DFT results

When tetragonal Y4Co3Pt (P4/mmm) is calculated with PBEsol+SOC, the density of states within about 0.2 eV of the Fermi level is 0.514 states/eV per atom, the largest spin moment on one atom is 0.715 μB and the largest orbital moment on one atom, in size is 0.053 μB.

We ran DFT (LDA) on Cs2SrS2O8 (R-3m) and found that its lowest optical phonon at the zone centre (negative if imaginary) is -50.61 cm⁻¹.

We ran SCAN on triclinic Sc2Si4O11 (P-1) and found that its electron effective mass is 1.53 electron masses.

When rhombohedral Ta2Nb3Ti2 (R-3m) (keeping the Ta2W3Ti2 lattice) is calculated with DFT-r2SCAN, the mean distance to the nearest neighbour is 2.719 Å and the mean distance from the Nb site to its 8 nearest neighbours is 2.780 Å.

We ran r²SCAN+D3(BJ) on triclinic CH8N4O4Te (P-1) (under biaxial strain of +2% in the (100) plane) and found that its hole mass (harmonic mean over directions) is 2.756 m_e, its energy relative to the unstrained cell is 0.226 meV/atom and its mean in-plane stress, positive in tension is 0.181 GPa.

We ran DFT-PBEsol on trigonal MgCd3STe3 (P3m1) and found that its calculated band gap is 0.80 eV.

We ran AM05 on cubic Ta6IrRh (Pm-3) and found that its formation energy is -0.40 eV per atom.

When rhombohedral Pb2STe (R-3m) (R3m site ordering, fraction of unlike pairs = 50%) is calculated with DFT-HSE06, the calculated band gap is 0.98 eV.

When tetragonal Mn4Ni5 (I4/mmm) (under biaxial strain of +3% in the (001) plane) is calculated with DFT-PBEsol (remark: not the ground state), the strain normal to the (001) plane is -3.603 %.

We ran DFT-HSE06 on CrSeBr (C2/m) (spins parallel) and found that its magnetic moment is 1.00 μB per atom.

When rhombohedral MgZnIn4Se8 (R3m) is calculated with DFT-r2SCAN, the volume is 25.6 Å³ per atom.

When rhombohedral FeMn3Ni3 (R3m) (uniaxially strained by +1.6% along [0001]) is calculated with DFT-r2SCAN, the calculated band gap is 0.00 eV.

We ran DFT-PBEsol on tetragonal Ag3Zn2F7 (I4/mmm) (under an applied pressure of 4 GPa) and found that its volume is 12.6 Å³ per atom.

We ran DFT-r2SCAN on HMnOI (Pmc21) (-1% biaxial strain in the (010) plane) and found that its volume is 16.7 Å³ per atom.

We ran DFT-PBEsol on trigonal GeSi8C3 (P3m1) and found that its formation energy is 0.34 eV per atom.

We ran DFT (LDA) on CuBiSeTe (R-3m) (remark: doubtful: the gap is so narrow that the bands may be inverted) and found that its electron effective mass is 0.08 electron masses.

We ran MACE-MPA-0 (machine-learned potential) on orthorhombic HfTiAu8Zn6 (Cmmm) and found that its volume is 16.7 Å³ per atom.

We ran PET-MAD-S 1.6 (machine-learned potential) on rhombohedral Pb3CdSnTe5 (R3m) (R3m site ordering, fraction of unlike pairs = 7%) and found that its volume is 33.2 Å³ per atom.

We ran DFT-HSE06 on hexagonal Zn4AlGaO7 (P6_3/mmc) and found that its calculated band gap is 3.04 eV.

In experiments on GaP (zincblende, F-43m), the electron mass is 0.35 m_e. We ran DFT-PBEsol on wurtzite GaP (P63mc) and found that its electron effective mass is 0.18 electron masses.

When tetragonal Ba5As2OTe (P4/mmm) is calculated with DFT-PBEsol (remark: doubtful: two programs disagree under PBEsol; without LO-TO splitting), the highest zone-center phonon is 271 cm⁻¹.

We ran DFT-r2SCAN on hexagonal CaAgGe (P6_3/mmc) and found that its density of states within about 0.2 eV of the Fermi level is 0.501 states/eV per atom.

When orthorhombic BaPdS2 (Cmcm) (under biaxial strain of -2% in the (001) plane) is calculated with DFT-r2SCAN (remark: doubtful), the hole mass (harmonic mean over directions) is 1.234 m_e.

We ran optB88-vdW on tetragonal Cu4Fe3Ni (P-4m2) and found that its magnetic moment is 1.02 μB per atom.